First-principles data

- In4HfSe8 in R3m: r2SCAN+rVV10 bulk modulus B$_0$ 49 GPa
- CrO$_8$P$_2$Sn in P2$_1$/m: r2SCAN+U bulk modulus B$_0$ 42 GPa
- GeSiTi in Cmcm: r2SCAN meta-GGA bulk modulus B$_0$ 125 GPa
- La$_2$O$_5$Zr in Pnma: r2SCAN meta-GGA bulk modulus B$_0$ 120 GPa
- TiNiSb in F-43m: r2SCAN+rVV10 bulk modulus B$_0$ 138 GPa
- LuPt in Pnma: r2SCAN meta-GGA bulk modulus B$_0$ 121 GPa
- BaPt4GaGe in Cmmm: r2SCAN+rVV10 bulk modulus B$_0$ 155 GPa
- GeNb$_5$ in Cmmm: r2SCAN meta-GGA bulk modulus B$_0$ 177 GPa